Computed values

Task: estimate the r2SCAN ΔSCF on r2SCAN+rVV10 geometries result for a surface Ti atom (bonded to H and 5 N; 0.1 Å below the adsorbate-free surface's top heavy atom; one of 4 alike) beside reacted trisilylamine (rearranged) on clean TiN(100) surface (coverage 0.86 per nm²) (remark: its lab check passed, but had no case like this; other products may be lower).
Answer: Ti 2p3/2 binding energy shift relative to the substrate peak -0.01 eV, initial-state contribution to the substrate-referenced titanium 2p3/2 binding-energy shift 0.05 eV and final-state relaxation term in BE(Ti 2p3/2) − BE(substrate Ti 2p3/2) -0.06 eV